First-principles data

Bi2PdLa [C2/m], Sn_Bi (4-fold site), 1/16 substitution / HSE06 hybrid DFT / density of states within about 0.4 eV of the Fermi level 0.413 states/eV per atom
IrCo2AlY2 [C2/m] / revTPSS / density of states within about 0.4 eV of the Fermi level 1.006 states/eV per atom
hexagonal SnTi3, (10-11) slab, 6.9 Å thick layer / HISS / density of states within about 0.2 eV of the Fermi level 0.611 states/eV per atom
Pt4SnSe10 [P-3m1] / HSE06+D3(BJ) / energy of formation -0.46 eV per atom
MnSrSb2 [P4/nmm], (100) slab, 6.5 Å thick layer / r2SCAN meta-GGA (remark: not the ground state) / work function 3.49 eV
TiCuGe [P63mc], (11-20) slab, 8.1 Å thick layer / r2SCAN+SOC (remark: doubtful: it includes the strain energy of another functional's geometry) / surface energy 1.71 J/m²
Sn3Hf2Se10 [C2/m] / rVV10 / energy of formation -0.65 eV per atom
In3GaP3Sb [Amm2] / HSE06 hybrid DFT / bulk modulus 65 GPa
In2CoO4 [Fd-3m], v_Co×, relative to the pure elements, supercell of 28 atoms / r2SCAN+rVV10 (remark: doubtful: it includes the strain energy of another functional's geometry) / defect formation energy 3.85 eV
NbInO3 [R-3], 2D form, 1 ML / HSE06 hybrid DFT / electron affinity 2.85 eV
BiAs3 [R-3m], (0001) slab, 11.0 Å thick layer / PET-OMAD-S (machine-learned potential) / surface energy 0.21 J/m²
Pb2AlTi5 [I4/mcm], (101) slab, 11.6 Å thick layer / HSE06 hybrid DFT (remark: doubtful: it includes the strain energy of another functional's geometry) / surface energy 1.63 J/m²